| crystal | space group | method | remark | result |
|---|---|---|---|---|
| tetragonal Al₃Ir₄Sc | P4/mmm | DFT-r2SCAN | metallic, and in good metals electrons carry most of the heat | K/μ 2.10; longitudinal acoustic velocity 5.35 km s⁻¹; shear-wave speed c_s 2.89 km s⁻¹; mean sound velocity v_m 3.22 km s⁻¹; T_D 396 K; minimum lattice contribution to the thermal conductivity 1.1 W/mK |
| K2TeCl6 | P21/c | r2SCAN+rVV10 | - | number of 3p electrons per potassium atom in filled states 6.0; normalized first moment of the occupied K 3p projected density of states about the VBM -12.09 eV; number of 5s electrons per tellurium atom in filled states 2.0; normalized first moment of the occupied Te 5s projected density of states about the VBM -10.48 eV; number of 5p electrons per tellurium atom in filled states 2.6; number of 3p electrons per chlorine atom in filled states 5.5 |
| tetragonal SnZrSc | P4/nmm | DFT-r2SCAN | - | plasma frequency 2.72 eV; Fermi velocity v_F (rms) 3.58 ×10⁵ m/s; ρ_0λ product 24.9 ×10⁻¹⁶ Ω m²; lowest free-carrier plasma energy 1.43 eV; maximum plasma energy ħω_p 3.18 eV; ρλ along the most favorable axis 18.5 ×10⁻¹⁶ Ω m² |
| orthorhombic CeRa₂S₄ | Pbam | r2SCAN+rVV10 shifted to the HSE06 gap | - | long-wavelength index of refraction 2.31; ε_∞ 5.35; n(589 nm) 2.54; birefringence in the long-wavelength limit 0.083; double refraction for 589 nm light 0.170; direct absorption edge (α = 1 μm⁻¹) 2.52 eV |